Simulation summary

* SrPtTeO6 [P312, #149]: r²SCAN hole effective mass (harmonic mean over directions) 3.195 m₀
* ScIn2AlN4 [I-4, #82]: DFT-LDA hole effective mass (harmonic mean over directions) 3.452 m₀